Task: estimate the r²SCAN result for RuCoNi (I4mm, no. 107).
Answer: volume per atom 11.8 Å³/atom

Task: estimate the HSE result for GaGe2Bi (I-42d) (remark: doubtful: it includes the strain energy of another functional's geometry).
Answer: formation energy per atom 0.10 eV/atom